Calculated properties

We ran HSE06 on r2SCAN geometries on an In atom (bonded to 6 O; to 5 O without the defect; 2.86 Å from the defect) at interstitial H (charge -1; as a hydroxyl; nearest metals Ga at 2.3 Å, Ga at 2.5 Å, In at 2.6 Å, Ga at 2.6 Å and In at 2.9 Å) in amorphous InGaO_x (In/Ga = 1/1) (remark: such values missed their lab check, which had only other elements; a learned potential made the glass; metals trap two of the electrons, and in HSE06 such forms are almost never as stable as charge +1; includes a lasting rearrangement of the glass; the sign means little, as η is near 1) and found that its quadrupole coupling C_Q of ¹¹⁵In is 189 MHz. When the reaction Si-Si + H2S → Si-SH + H-Si of one molecule with one Si-Si bond in hydrogenated amorphous silicon, with 10% H (modelled as H12Si108) (at one 2.35 Å bond picked for a low transition state, with the attacked Si bonded to 4 Si, and the leaving Si to 4 Si at angles of 99°, 104° and 119° to the bond) is calculated with rev-vdW-DF2 on r2SCAN+rVV10 geometries (remark: barely checked against measurements; a learned potential made the glass; some cells of the glass have a lower form; probably about 0.2 eV too low, to judge by coupled cluster on molecules; the highest of 2 saddles), the transition-state energy (relative to the free gas and the empty glass) is 0.25 eV. When a Co atom (bonded to 5 C, and to Mo of the surface) of intact adsorbed dicobalt hexacarbonyl tert-butylacetylene on bare Mo(110) (coverage 0.65 per nm²) is calculated with r2SCAN+rVV10 (remark: partly dissociated, with a bond stretched by over 18%), the shortest bond length Co-C is 1.75 Å, the longest bond length Co-C is 2.27 Å, the bond length Co-Mo (to the surface) is 2.48 Å and the height above the adsorbate-free surface's top heavy atom is 2.0 Å. We ran PBEsol on HSE06 geometries on a C vacancy (charge +2; 2.2 Å into the 4H-SiC from the interface; nearest its centre are O at 0.3 Å, Si at 1.9 Å and Si at 1.9 Å) in a stack of SiO2 layer on the 4H-SiC(11-20) surface (remark: atoms' shifts narrowly missed their lab check; one small model of the interface; atoms move off their sites) and found that its initial-state O 1s binding-energy shift caused by the defect (one atom 0.3 Å from the defect's centre) is 3.09 eV, its initial-state Si 2p binding-energy shift caused by the defect (mean over 2 atoms 1.9 Å from the defect's centre) is 1.61 eV, its initial-state Si 2p binding-energy shift caused by the defect (one atom 2.0 Å from the defect's centre) is 1.56 eV, its initial-state Si 2p binding-energy shift caused by the defect (one atom 2.4 Å from the defect's centre) is 1.60 eV, its initial-state C 1s binding-energy shift caused by the defect (mean over 3 atoms 3.0 Å from the defect's centre, the 3rd highest in value of 3 sorts there) is 0.94 eV and its initial-state C 1s binding-energy shift caused by the defect (mean over 2 atoms 3.0 Å from the defect's centre, the 2nd highest in value of 3 sorts there) is 1.03 eV. We ran harmonic transition-state theory on RPBE//rev-vdW-DF2 on CHCHCO* → C2H2* + CO* on Ir(100) and found that its log10 of the forward rate constant in s⁻¹ (200 °C) is 12.3, its log10 of the forward rate constant in s⁻¹ (300 °C) is 12.4, its log10 of the forward rate constant in s⁻¹ (400 °C) is 12.5 and its log10 of the backward rate constant in s⁻¹ (300 °C, per site at unit coverages) is -2.7. When a single Cl adatom on clean Si(100)-p(2×2) with buckled dimers is calculated with transition-state theory on r2SCAN+rVV10 (remark: this method missed its lab check on barriers), the rate per path of hopping in the second easiest direction (25 °C) is 3.6e-12 s⁻¹, the rate per path of hopping in the second easiest direction (100 °C) is 2.5e-07 s⁻¹, the rate per path of hopping in the second easiest direction (250 °C) is 0.083 s⁻¹ and the rate per path of hopping in the second easiest direction (400 °C) is 96 s⁻¹. When the gas-phase dissociative electron attachment e⁻ + InMe3(OMe2) → InMe2(OMe2)⁻ (as loosely held pieces) + CH3 is calculated with CCSD(T)//ωB97X-D3(BJ) (remark: not checked against measurements), the thermochemical threshold energy at 0 K is 1.77 eV. We ran r2SCAN+rVV10 on the etch step (*Ge)2GeBr2 + HBr(g) → (*Ge)GeBr3 + *GeH (HBr breaking the Ge-Ge back bond; once the site has reacted with 1 HBr) on Ge(100)-2×1 with the dangling bond of every dimer atom saturated by one Br (supercell cross-section 1.28 nm²) (remark: not checked against measurements; includes the strain of a crowded layer) and found that its adsorption energy before reaction (negative if bound) is -0.24 eV and its reaction energy (from the separated reactants to the product) is -0.15 eV. When F on N's site next to Ge on Ga's site in wurtzite GaN in P63mc (charge +1, Cs symmetry, atom: the defect's F, with 3 Ga as neighbours) is calculated with r²SCAN, the on-site force constant (stiffest axis, with all other atoms held) is 7.80 eV/Å², the on-site force constant (middle axis, with all other atoms held) is 7.31 eV/Å² and the on-site force constant (softest axis, with all other atoms held) is 5.76 eV/Å². We ran r2SCAN+rVV10 on rev-vdW-DF2 geometries on an ordered monolayer of the thiol C12H26S (R-SH → RS* + ½ H2, R = dodecyl) on bare Ni(111) (3.85 molecules per nm², 1 per cell) (remark: not checked against measurements) and found that its reaction energy per molecule (from the uncoated surface and the gas, negative if favourable) is -2.75 eV and its work function of the uncoated surface is 5.00 eV. We ran HSE on substitutional carbon (C_O) with additional hydrogen near the a-Al2O3/a-InGaZnO4 heterointerface (depth in a-InGaZnO4 = 6.3 Å, relative to interface 2) (remark: one site in one model) and found that its net spin moment (charge state +3) is 0.00 μB. We ran PBEsol ΔSCF on r2SCAN+rVV10 geometries on a surface Zr atom (bonded to 6 O, and to N of the adsorbate; 0.8 Å below the adsorbate-free surface's top heavy atom; one of 2 alike) beside intact adsorbed SiH2(NHtBu)2 on bare monoclinic ZrO2(-111) (coverage 0.75 per nm²) (remark: its lab check passed, but had no case like this; less sure for a transition metal in a compound) and found that its core-level Zr 3d5/2 binding-energy shift (relative to the substrate's own line) is -0.08 eV. When gaseous GaH2(hmds) (name: (bis(trimethylsilyl)amido)dihydridogallium) is calculated with ωB97M-V//ωB97X-D3(BJ), the change in the cation's energy on relaxing from the neutral's geometry is -0.79 eV. When an As vacancy neighboring a Ga-on-As antisite in gallium arsenide (GaAs) (charge 0, spin 1/2, about C1 symmetry, nucleus: Ga with 1 Ga at 2.41 Å and 3 As at 2.45 to 2.50 Å, 2.41 Å from the atom with the most spin) is calculated with HSE (remark: rough, as it's sensitive to the k-mesh; the isotropic part lacks core polarization), the principal ⁶⁹Ga hyperfine value (smallest in size) is 37.7 MHz, the principal ⁶⁹Ga hyperfine value (middle in size) is 39.3 MHz and the principal ⁶⁹Ga hyperfine value (largest in size) is 55.8 MHz. We ran r²SCAN on Be on In's site in bixbyite In2O3 in Ia-3 (charge -1, C1 symmetry, further mode above the host's phonon bands: the only one, largest on an O with 3 In as neighbours) and found that its harmonic wavenumber is 679 cm-1. When the aqueous cleavage of the Ge-Ge bond of Ge(OH)-Ge at a corner of a ten-atom cage cut from germanium and capped with H, as on a (111) face (a cluster model of germanium) by HF (3 further explicit waters, etchant at 1 mol/L, associative path) is calculated with ωB97M-V/SMD//B3LYP-D4 (remark: this method missed its lab check; no saddle was found, so a constrained structure stands in for it), the electronic energy of the second transition state relative to the separated reactants (Ge-Ge breaks) is 77.9 kJ/mol. We ran GGA-PBEsol on ZnO(10-10)-supported Zn_6 (clean surface, wurtzite phase) (lowest total energy among the structures sampled, no cluster-surface reaction) (remark: the same calculation in r2SCAN+rVV10 missed its lab check; a larger cell may hold a lower, longer shape) and found that its binding energy per atom against isolated adatoms (positive if bound) is 0.16 eV, its energy to detach one atom as an isolated adatom is 0.22 eV, its energy per atom relative to the bulk metal is 0.51 eV, its binding energy per atom against free atoms (positive if bound) is 1.07 eV, its energy to split into adsorbed clusters of 4 and 2 atoms is 0.46 eV and its energy to split into adsorbed clusters of 3 and 3 atoms is 1.08 eV. When wurtzite GaN with Mg on 12.5% of the cation sites and Sn on 12.5% of the cation sites (stress-free, one quasi-random Ga36Mg6Sn6N48 cell, lowest unconstrained path found for polarization reversal in 48 formula units) is calculated with HSE06 on r2SCAN+rVV10 geometries, the computed band gap (at the transition state) is 2.08 eV. We ran r2SCAN ΔSCF on r2SCAN+rVV10 geometries on a C atom (in CH3Ga; bonded to 3 H and Ga) of the adsorbed product of the step O-H* + O-GaMe2* → (O)2GaMe* + CH4 (earlier: GaMe3 binds at O-H and loses Me as CH4) on hydroxylated rutile SnO2(110) with 4.7 terminal and 4.7 bridging OH per nm² (adsorbate coverage of 0.78 per nm²) (remark: its lab check passed, but had no case like this; the product may have lower forms) and found that its core-level C 1s binding energy (from the vacuum level of the adsorbate-free surface, calibrated to one measured line) is 289.07 eV. When Ir incorporated on the Al sublattice in alpha-aluminum oxide in R-3c, rhombohedral (charge -3, spin 1/2, about C1 symmetry, nucleus: O with 3 Al at 1.80 to 1.87 Å and 1 Ir at 2.25 Å, 2.25 Å from the atom with the most spin) is calculated with r2SCAN on HSE06 geometries (remark: this charge is never the stable one; in a test radical the isotropic part was over 25% off the all-electron value), the isotropic ¹⁷O hyperfine coupling a is -85.5 MHz and the axial ¹⁷O hyperfine coupling b (A∥ = a + 2b) is -16.4 MHz. We ran r2SCAN + one-dimensional multiphonon theory with HSE06 coupling on N incorporated on the O sublattice neighboring Mg incorporated on the Zn sublattice in IGZO (InGaZnO4) in P2/m, monoclinic (cation-ordered structure, O site coordinated by 2 Ga + 2 Zn (mean distance 2.03 Å), total magnetic moment 1 μB for q = 0 and 0 μB for q = -1) (remark: the pair isn't bound at some charges; such values missed their lab check badly, and real capture can be far faster) and found that its direct multiphonon capture cross-section at 300 K (electron capture at charge 0) is 3.1e-16 cm². When an intermediate of the gas-phase ligand exchange Sc(Me-amd)Cp2 + SiH3N(CH3)2 → Sc(N(CH3)2)Cp2 + SiH3N(C(CH3)(NCH3))(CH3) (singlet, with both the old and the new bonds; Me-amd: N,N'-dimethylacetamidinate) is calculated with PBE0-D3(BJ)//ωB97X-D3(BJ) (remark: not checked against measurements), the enthalpy at 298 K relative to the separated reactants is 25.6 kJ/mol. We ran RPBE on r2SCAN geometries on Ga_i in amorphous Ru72B28 (relaxed from the largest voids, site-averaged) (remark: not checked against measurements; a learned potential made the glass) and found that its solution energy (against bulk Ga) is 0.20 eV. We ran BEEF-vdW + harmonic transition-state theory on rescaled rev-vdW-DF2 geometries and vibrations on S penetration into hexagonal MoSi2 through its Si-terminated (10-11) surface (S at 1.4 at./nm², from its strongest binding site on the surface to its strongest within 2.15 Å below it) (remark: not checked against measurements; the saddle leads to a state with a displaced host atom) and found that its log10 of the rate constant in s⁻¹ (200 °C) is -45.5, its log10 of the rate constant in s⁻¹ (300 °C) is -35.4 and its log10 of the rate constant in s⁻¹ (400 °C) is -28.2. When PF* + * → F* + P* on Pt(111), with * a surface site is calculated with rev-vdW-DF2, the F-P distance in the transition state (breaking bond) is 2.21 Å, the magnitude of the transition state's imaginary frequency (rigid slab) is 182 cm-1, the net Bader charge on the adsorbate in the transition state is 0.06 e and the zero-point correction to the forward barrier is -0.05 eV. When the aqueous species Ir(C6H5N3)(OH)(H2O)4²⁺ (octahedral, singlet, ligand bound by 1 ring N, protonated at ring N; ligand, in any protonation state: benzotriazole) is calculated with ωB97M-V/SMD//B3LYP-D4 with no outer waters, the Wiberg bond order from Ir to the ligand's ring N is 0.52, the Wiberg bond order from Ir to hydroxide is 0.58, the lowest Wiberg bond order from Ir to water is 0.28 and the highest Wiberg bond order from Ir to water is 0.38. When the reaction Si-O + HBr → Si-Br + H-O of one molecule with one Si-O bond in amorphous silicon oxyfluoride (SiOF) whose F atomic fraction is 7% (represented by Si36F8O68) (at one 1.59 Å bond picked as typical, with the attacked Si bonded to 1 F and 3 O, and the leaving O to 2 Si at an angle of 153° to the bond) is calculated with rev-vdW-DF2 on r2SCAN+rVV10 geometries (remark: barely checked against measurements; the glass is a bond-switching model; probably about 0.2 eV too low, to judge by coupled cluster on molecules; the attacked bond doesn't fully break), the transition-state energy (relative to the free gas and the empty glass) is 1.53 eV and the activation barrier (from the molecule's lowest state beside the bond) is 1.71 eV. When the etch step (*N)2(*NH)Si(OCH3) + HCl(g) → (*N)2(*NH)SiCl + CH3OH(g) (HCl replacing OCH3) on β-Si3N4(0001) with a mixed termination of 6.0 NH2 nm⁻² and 6.0 NH nm⁻² (supercell cross-section 1.50 nm²) is calculated with transition-state theory on HSE06-D3(BJ)//r2SCAN+rVV10 with a CCSD(T) cluster correction (remark: r2SCAN+rVV10 missed its lab check on barriers; a higher saddle may lie on the way; a proton is already shared or passed in the adsorbed state; the saddle may be that of another motion), the log10 of the rate constant of crossing the barrier in s⁻¹ (from the adsorbed state, 25 °C) is -29.4, the log10 of the rate constant of crossing the barrier in s⁻¹ (from the adsorbed state, 250 °C) is -10.9 and the log10 of the rate constant of crossing the barrier in s⁻¹ (from the adsorbed state, 600 °C) is -1.0. We ran r2SCAN+rVV10 on SiH2Cl2 on an initially clean (100) surface of NiO (adsorbed without dissociation, 0.73/nm²) (remark: no Hubbard U) and found that its net Bader charge on the adsorbate is 0.14 e, its vacuum level shift on adsorption is 0.68 eV and its magnitude of the adsorbate's Hirshfeld spin moment is 0.00 μB. When a C atom (in C9H24N3O3Zr; bonded to H, N, C and O) of the adsorbed product of the step O-Zr(NEtMe)3* + O3 → O-Zr(NEtMe)2(NMeCHMe-OOOH)* (earlier: Zr(NEtMe)4 binds at O-H and loses NEtMe as HNEtMe) on (101)-oriented α-cristobalite SiO2 with a single-silanol surface concentration of 4.9 × 10¹⁴ cm⁻² (adsorbate coverage of 0.61 per nm²) is calculated with r2SCAN+rVV10 (remark: the product may have lower forms), the bond length C-H is 1.09 Å, the bond length C-N is 1.38 Å, the bond length C-C is 1.51 Å, the bond length C-O is 1.59 Å and the height above the adsorbate-free surface's top heavy atom is 1.7 Å. We ran r2SCAN+rVV10 on polar orthorhombic Hf0.5Zr0.5O2 (space group 29) with cation-site Ba at 3.12% and compensating O vacancies on 1.56% of the O sublattice (film orientation (111), biaxial strain 0%, one Zr16Hf15BaO63 SQS, switching path: uniform, via tetragonal) (remark: not checked against measurements) and found that its switching barrier is 69.3 meV per formula unit, its energy of the reversed state relative to the start, with the dopants left in place is 53.8 meV per formula unit, its spontaneous polarization (half the charge switched along c) is 47.9 μC/cm² and its spontaneous polarization (normal to the film) is 27.9 μC/cm². We ran G0W0@ωB97X-D3(BJ)//ωB97X-D3(BJ) on gaseous Se(SiH3) (name: (silyl)selenium) (remark: not checked against measurements) and found that its binding energy of occupied level 7 (counted from the highest, with levels of like energy grouped) is 13.4 eV, its binding energy of occupied level 8 (counted from the highest, with levels of like energy grouped) is 17.8 eV, its binding energy of occupied level 9 (counted from the highest, with levels of like energy grouped) is 18.0 eV, its binding energy of occupied level 10 (counted from the highest, with levels of like energy grouped) is 21.3 eV and its binding energy of occupied level 11 (counted from the highest, with levels of like energy grouped) is 22.3 eV.